When the Mg-Ag-In compound MgAg₈In₂ [C2/m, #12] is calculated with DFT (PBEsol), the atomic volume is 18 Å³/atom. We ran vdW-DF3-opt2 on MoRu2 [P3m1] and found that its N(E) within ~0.4 eV of E_F is 0.926 states/eV per atom. When the Fe-Co-Ni compound FeCoNi₃ [I4mm, #107] is calculated with r²SCAN+rVV10, the atomic volume is 11 Å³/atom. When CaPtP (calcium platinum phosphide) [Pmc2₁, #26] is calculated with PET-OMat-S (machine-learned potential), the atomic volume is 20 Å³/atom. We ran r²SCAN+D3(BJ) on a (0 1 0) slab of BaPdCl₄ (barium palladium chloride) [Pbcn, #60] (d_slab = 6.2 Å) and found that its surface energy σ is 0.3 J/m2. When a (101̄1) slab of Ir-Rh compound IrRh₄ [R3̄m, #166] (d_slab = 9.3 Å) is calculated with hybrid DFT (HSE06), the N(E) within ~0.2 eV of E_F is 0.911 states/eV per atom. We ran DFT (PBEsol) on a (1 0 0) slab of Ta-Ru-Co compound TaRuCo₂ [I4/mmm, #139] (d_slab = 5.5 Å) and found that its calculated electronic band gap is 0.0 eV. We ran v2-sregTM on ErAl₃C₃ (erbium aluminum carbide) [P6₃/mmc, #194] and found that its N(E) within ~0.4 eV of E_F is 0.420 states/eV per atom, its spin polarization near the Fermi level is -85.97 % and its largest local spin magnetic moment μ_spin is 2.858 μB. When a neutral oxygen monovacancy (site 1 of 6) in Mg₂CuTeO₆ [P1, #1] (30-atom supercell) is calculated with hybrid DFT (HSE06), the calculated highest occupied to lowest unoccupied eigenvalue gap is 2.349 eV, the M_tot per cell is 3 μB and the largest local spin magnetic moment μ_spin is 0.779 μB. When a (112̄0) slab of Ba-Sr-Mg-In compound BaSr₂Mg₂In₂ [R3̄m, #166] (d_slab = 10.4 Å) is calculated with AM05, the workfunction is 2.1 eV. When LaO₂ (lanthanum oxide) [C2/m, #12] is calculated with hybrid DFT (HSE06), the unit-cell edge length a is 6.800 Å, the lattice parameter b is 4.102 Å, the unit-cell edge length c is 6.690 Å, the volumetric mass density is 6.144 g cm⁻³, the mean nearest-neighbour (NN) spacing is 2.085 Å and the lattice parameter β (conventional cell) is 98.04 degrees. We ran DFT (PBEsol) on Pd substituting for Zr in ZrSiO4 [I41/amd] (1 in 6) and found that its unit-cell edge length a is 6.613 Å, its unit-cell edge length c is 6.007 Å, its avg. dopant–NN distance (8 neighbors) is 2.229 Å and its relative change in mean atomic volume is 0.185 %. When the (010) surface of Cu6Zn5Al [Cmmm] (6.3 Å film) is calculated with hybrid DFT (HSE06), the calculated electronic band gap is 0.0 eV. We ran r²SCAN0 on a substitutional zirconium impurity at the vanadium site (site 1 of 3) in V₅S₈ (vanadium sulfide) [C2/m, #12] (1-in-10 replacement) and found that its calculated widest gap in the density of states around E_F is 0.828 eV, its calculated highest occupied to lowest unoccupied eigenvalue gap is 0.828 eV, its M_tot per cell is 17 μB and its largest local spin magnetic moment μ_spin is 2.086 μB. We ran DFT (PBEsol) on a (1 0 0) slab of HfNb₂N (hafnium niobium nitride) [P4/nmm, #129] (d_slab = 6.5 Å) and found that its workfunction is 3.7 eV. When the Cu-Ir-In compound Cu₃IrIn₈ [Pm3̄m, #221] is calculated with DFT (r2SCAN), the compression modulus is 79 GPa.